Computed values

* monoclinic Ge2SSe (space group Pm), (001) biaxial strain, ε = +2%: r²SCAN+rVV10 largest S–ligand distance in the first coordination shell 2.473 Å, strain perpendicular to the (001) plane -1.099 %
* monoclinic molybdenum tungsten sulfide (MoWS4) (space group C2/m), (100) biaxial strain, ε = -1%: PBE+D3(BJ) largest S–ligand distance in the first coordination shell 2.399 Å, strain perpendicular to the (100) plane 0.345 %
* orthorhombic tungsten molybdenum sulfide (WMo3S8) (space group Imm2), (010) biaxial strain, ε = -0.5%: PBE+D3(BJ) largest S–ligand distance in the first coordination shell 2.402 Å, strain perpendicular to the (010) plane 0.170 %
* monoclinic HfSSe (space group P2/m), (100) biaxial strain, ε = +0.75%: PBE+D3(BJ) largest S–ligand distance in the first coordination shell 2.555 Å, strain perpendicular to the (100) plane -0.298 %
* orthorhombic CsTlP2S6 (space group Imm2), (100) biaxial strain, ε = -2.4%: DFT-PBEsol largest S–ligand distance in the first coordination shell 2.143 Å, strain perpendicular to the (100) plane 0.798 %
* orthorhombic gallium sulfide (Ga2S3) (space group Imm2), at p = 4 GPa: DFT (LDA) largest S–ligand distance in the first coordination shell 2.281 Å, ΔV/V -7.354 %
* AgCuAs2S2 (space group Pmn21), +0.5% biaxial strain in the (001) plane: DFT-PBE largest S–ligand distance in the first coordination shell 2.543 Å, strain perpendicular to the (001) plane -0.595 %
* Cu2GaAlS4 (space group I-4), +2.25% biaxial strain in the (001) plane: DFT-PBE (remark: doubtful) largest S–ligand distance in the first coordination shell 2.347 Å
* orthorhombic potassium copper chromium sulfide (K4CuCrS4) (space group I222), (001) biaxial strain, ε = -1%: DFT-PBEsol largest S–ligand distance in the first coordination shell 2.338 Å, strain perpendicular to the (001) plane 0.960 %
* WS2 (space group P21/c), -1% uniaxial strain along [001]: DFT-PBEsol largest S–ligand distance in the first coordination shell 2.734 Å, average transverse strain 0.111 %
* monoclinic InNbO2S2 (space group P2_1), (001) biaxial strain, ε = +1.6%: DFT-PBEsol largest S–ligand distance in the first coordination shell 3.230 Å, strain perpendicular to the (001) plane -0.805 %
* orthorhombic hafnium zirconium titanium sulfide (HfZrTi2S8) (space group Cmm2), (001) biaxial strain, ε = +2%: DFT-PBE largest S–ligand distance in the first coordination shell 2.649 Å, strain perpendicular to the (001) plane -1.447 %
* orthorhombic iron tantalum sulfide (FeTaS4) (space group Cmmm), (001) biaxial strain, ε = -0.5%: DFT-PBE largest S–ligand distance in the first coordination shell 2.472 Å, strain perpendicular to the (001) plane 0.307 %
* monoclinic WSTe (space group Cm), uniaxial strain ∥ [100]: -1.6%: PBE+D3(BJ) largest S–ligand distance in the first coordination shell 2.441 Å, average transverse strain 0.155 %
* orthorhombic CrCS (space group Pmn2_1), (001) biaxial strain, ε = -0.8%: DFT-PBEsol largest S–ligand distance in the first coordination shell 1.715 Å, strain perpendicular to the (001) plane 0.460 %
* CuTaS3 (space group Pnma), +2.4% biaxial strain in the (001) plane: DFT-PBEsol largest S–ligand distance in the first coordination shell 2.673 Å, strain perpendicular to the (001) plane -1.716 %
* orthorhombic WMo3S2Te6 (space group Imm2), uniaxial strain ∥ [100]: -2.25%: rev-vdW-DF2 largest S–ligand distance in the first coordination shell 2.441 Å, average transverse strain 0.466 %
* monoclinic Be3Zn3S4Se2 (space group Cm), uniaxial strain ∥ [001]: +1%: DFT-PBE largest S–ligand distance in the first coordination shell 2.388 Å, average transverse strain -0.258 %
* monoclinic bismuth sulfide (BiS2) (space group C2/m), uniaxial strain ∥ [100]: -0.8%: DFT-PBEsol largest S–ligand distance in the first coordination shell 2.814 Å, average transverse strain 0.295 %
* orthorhombic CdZnSSe (space group Pmm2), (001) biaxial strain, ε = -1.6%: DFT-PBE largest S–ligand distance in the first coordination shell 2.560 Å, strain perpendicular to the (001) plane 1.965 %
* HfSnS3Se (space group Cm), -1% biaxial strain in the (001) plane: PBE+D3(BJ) largest S–ligand distance in the first coordination shell 2.673 Å, strain perpendicular to the (001) plane 0.535 %
* Ga2TeS (space group Fmmm), at 3 GPa: DFT (r2SCAN) largest S–ligand distance in the first coordination shell 2.293 Å, ΔV/V -8.681 %
* Mo4S3Se2Te3 (space group Pm), +2% biaxial strain in the (001) plane: PBE+D3(BJ) largest S–ligand distance in the first coordination shell 2.438 Å, strain perpendicular to the (001) plane -0.940 %
* Cd3HgZn2S6 (space group Cm), +2.4% uniaxial strain along [100]: DFT (r2SCAN) largest S–ligand distance in the first coordination shell 2.594 Å, average transverse strain -0.839 %